W (Im-3m), ordered alloy with Be on 1 of 16 W sites, neutral W15Be cell of symmetry Pm-3m, in tension along [100], other stresses relaxed by DFT-r2SCAN => volume strain ε_V in tension at ε = 1% 0.4 %, volume strain ε_V in tension at ε = 2.5% 1.1 %, volume strain ε_V in tension at ε = 5% 2.1 %, volume strain ε_V in tension at ε = 7.5% 3.0 %, volume strain ε_V in tension at ε = 10% 3.7 %, volume strain ε_V in tension at ε = 12.5% 4.1 %
trigonal stannic sulfide (P-3m1), 1T polytype, pulled in tension in the [0001] direction, other stresses relaxed by r²SCAN+rVV10 => volume strain ε_V in tension at ε = 1% 0.9 %, volume strain ε_V in tension at ε = 2.5% 2.2 %, volume strain ε_V in tension at ε = 5% 4.5 %, volume strain ε_V in tension at ε = 7.5% 6.9 %, volume strain ε_V in tension at ε = 8.8% 8.1 %, volume strain ε_V in tension at ε = 9.4% 8.7 %
monoclinic zirconium(IV) oxide (P21/c), shear along [100] on (011) with the remaining stresses relaxed, baddeleyite cell with a < b < c and β = 99° by DFT-r2SCAN => change in volume when sheared to 1.4% strain -0.2 %, change in volume when sheared to 3.5% strain -0.5 %, change in volume when sheared to 7% strain -1.0 %, change in volume when sheared to 10.5% strain -1.5 %, change in volume when sheared to 12.2% strain -1.6 %, change in volume when sheared to 14% strain -1.4 %
rhombohedral germanium(II) telluride (R3m), polar rhombohedral, (0001) plane sheared in the [-12-10] direction, all other stresses relaxed to zero by DFT-r2SCAN (remark: past the peak, where the crystal may have given way) => change in volume when sheared to 6.1% strain 0.4 %
Ru (P63/mmc), ordered alloy with Be on 1 of 16 Ru sites, neutral Ru15Be cell of symmetry P-6m2, in tension along [0001], other stresses relaxed by DFT-r2SCAN (remark: run without spin, though a magnetic state lies lower at the highest stress) => volume strain ε_V in tension at ε = 15% 8.4 %, volume strain ε_V in tension at ε = 17.5% 9.8 %
TaAl3 (I4/mmm), D022 structure, under a constant hydrostatic tension of 2 GPa, in tension along [001], other stresses relaxed, stress and strain counted from the hydrostatic state by DFT-r2SCAN (remark: past the first instability in r2SCAN) => volume strain ε_V in tension at ε = 15% 12.2 %, volume strain ε_V in tension at ε = 17.5% 14.4 %, volume strain ε_V in tension at ε = 20% 16.5 %, volume strain ε_V in tension at ε = 22.5% 18.7 %, volume strain ε_V in tension at ε = 25% 21.0 %, volume strain ε_V in tension at ε = 27.5% 23.2 %
ScN (Fm-3m), in shear on (111) along [11-2], other stresses relaxed by DFT-r2SCAN (remark: past the first instability in r2SCAN) => change in volume when sheared to 52.5% strain 28.6 %
titanium(III) nitride (Fm-3m), ordered substitutional alloy with Al occupying 1/8 of the Ti sites, neutral Ti7AlN8 cell of symmetry Fm-3m, in tension along [100], other stresses relaxed by DFT-r2SCAN => volume strain ε_V in tension at ε = 1% 0.6 %, volume strain ε_V in tension at ε = 2.5% 1.6 %, volume strain ε_V in tension at ε = 5% 3.2 %, volume strain ε_V in tension at ε = 7.5% 4.9 %, volume strain ε_V in tension at ε = 10% 6.7 %, volume strain ε_V in tension at ε = 12.5% 8.4 %
molybdenum (Im-3m), ordered substitutional alloy with Rh occupying 1/16 of the Mo sites, Mo15Rh (Pm-3m), neutral cell, [100] uniaxial tension with lateral and shear stresses relaxed by DFT-r2SCAN => volume strain ε_V in tension at ε = 12.5% 4.4 %, volume strain ε_V in tension at ε = 13.8% 4.4 %, volume strain ε_V in tension at ε = 15% 4.5 %
In2O3 (Ia-3), bixbyite-type structure, in shear on (011) along [1-11], other stresses relaxed by DFT-r2SCAN => change in volume when sheared to 1.4% strain 0.0 %, change in volume when sheared to 3.5% strain 0.0 %, change in volume when sheared to 7% strain -0.1 %, change in volume when sheared to 10.5% strain -0.2 %, change in volume when sheared to 14% strain -0.3 %, change in volume when sheared to 17.5% strain -0.4 %
AlN (P63mc), ordered alloy with Te on 1 of 8 N sites, wurtzite structure, neutral Al8N7Te cell of symmetry P3m1, in tension along [0001], other stresses relaxed by DFT-r2SCAN (remark: the structure may change to another form before the highest stress) => volume strain ε_V in tension at ε = 19.6% 15.7 %, volume strain ε_V in tension at ε = 20% 16.1 %, volume strain ε_V in tension at ε = 20.6% 16.7 %, volume strain ε_V in tension at ε = 21.2% 17.3 %, volume strain ε_V in tension at ε = 22.5% 18.7 %
cubic cadmium monosulfide (F-43m), under [100] uniaxial tensile stress by DFT-r2SCAN (remark: past the first instability in r2SCAN) => volume strain ε_V in tension at ε = 55% 13.8 %, volume strain ε_V in tension at ε = 57.5% 9.5 %
hexagonal zinc monoxide (P63mc), B4 structure, stretched in the [2-1-10] direction, other stresses relaxed to a constant 2 GPa hydrostatic tension, stress and strain as increments from the hydrostatic state by DFT-r2SCAN => volume strain ε_V in tension at ε = 1% 0.3 %, volume strain ε_V in tension at ε = 2.5% 0.6 %, volume strain ε_V in tension at ε = 5% 1.1 %, volume strain ε_V in tension at ε = 7.5% 1.3 %, volume strain ε_V in tension at ε = 10% 1.4 %, volume strain ε_V in tension at ε = 12.5% 1.2 %
cubic burnt lime (Fm-3m), under [111] uniaxial tensile stress by DFT-r2SCAN => volume strain ε_V in tension at ε = 15% 10.9 %, volume strain ε_V in tension at ε = 17.5% 13.1 %
hexagonal cobalt metal (P63/mmc), under [0001] uniaxial tensile stress by DFT-PBEsol (remark: past the first instability in PBEsol) => volume strain ε_V in tension at ε = 12.5% 8.3 %, volume strain ε_V in tension at ε = 15% 10.1 %, volume strain ε_V in tension at ε = 17.5% 11.9 %, volume strain ε_V in tension at ε = 20% 13.7 %, volume strain ε_V in tension at ε = 22.5% 15.5 %, volume strain ε_V in tension at ε = 25% 17.4 %
indium monophosphide (F-43m), ordered substitutional alloy with Si occupying 1/8 of the P sites, neutral In8P7Si supercell, space group F-43m, uniaxial tension along [111], all other stress components relaxed by DFT-r2SCAN => volume strain ε_V in tension at ε = 15% 9.1 %, volume strain ε_V in tension at ε = 17.5% 11.5 %, volume strain ε_V in tension at ε = 18.8% 12.7 %, volume strain ε_V in tension at ε = 20% 14.4 %
hexagonal boron nitride (P63mc), wurtzite phase, under pure shear stress on the (10-10) plane in the [-12-10] direction by DFT-r2SCAN => change in volume when sheared to 1.4% strain 0.0 %, change in volume when sheared to 3.5% strain 0.1 %, change in volume when sheared to 7% strain 0.2 %, change in volume when sheared to 10.5% strain 0.5 %, change in volume when sheared to 14% strain 0.9 %, change in volume when sheared to 17.5% strain 1.5 %
cubic niobium(III) nitride (Fm-3m), pulled along [100] under a steady isostatic pressure of 8 GPa, otherwise free to deform, stress and strain zeroed after pressurization by DFT-r2SCAN (remark: in r2SCAN the structure is unstable, or nearly so, even before it's strained) => volume strain ε_V in tension at ε = 15% 9.5 %, volume strain ε_V in tension at ε = 17.5% 11.1 %
tetragonal pentatungsten trisilicide (I4/mcm), W5Si3-type phase, stretched in the [100] direction under uniaxial stress conditions by DFT-r2SCAN => volume strain ε_V in tension at ε = 1% 0.4 %, volume strain ε_V in tension at ε = 2.5% 1.1 %, volume strain ε_V in tension at ε = 5% 2.1 %, volume strain ε_V in tension at ε = 7.5% 3.1 %, volume strain ε_V in tension at ε = 10% 4.1 %, volume strain ε_V in tension at ε = 12.5% 5.2 %
cubic nickel disilicide (Fm-3m), fluorite phase, (001)[110] shear deformation with the remaining strain components free to relax by DFT-r2SCAN => change in volume when sheared to 21% strain 2.2 %, change in volume when sheared to 24.5% strain 2.9 %, change in volume when sheared to 28% strain 3.7 %
tetragonal silicon(IV) oxide (P41212), tetragonal α-cristobalite, [100] shear on (010) planes, relaxed in all other stresses by DFT-r2SCAN => change in volume when sheared to 21% strain -5.5 %, change in volume when sheared to 24.5% strain -7.0 %, change in volume when sheared to 28% strain -8.5 %, change in volume when sheared to 31.5% strain -9.8 %, change in volume when sheared to 35% strain -11.0 %, change in volume when sheared to 38.5% strain -12.2 %
cubic indium monoarsenide (F-43m), isotropic in-plane tensile strain, (111) orientation, out-of-plane lattice spacing optimized by DFT-r2SCAN => change in volume when biaxially strained by 0.8% 1.1 %, change in volume when biaxially strained by 2% 2.8 %, change in volume when biaxially strained by 4% 5.8 %, change in volume when biaxially strained by 6% 8.8 %, change in volume when biaxially strained by 8% 11.9 %, change in volume when biaxially strained by 10% 15.0 %
cubic beryllium selenide (F-43m), under [110] uniaxial tensile stress by DFT-r2SCAN => volume strain ε_V in tension at ε = 30% 13.4 %
copper (Fm-3m), ordered substitutional alloy with Mn occupying 1/16 of the Cu sites, Cu15Mn (neutral, Im-3m), loaded in tension along [110] with the transverse and shear stresses relaxed by DFT-r2SCAN => volume strain ε_V in tension at ε = 8.1% 1.5 %, volume strain ε_V in tension at ε = 8.8% 1.5 %, volume strain ε_V in tension at ε = 10% 1.4 %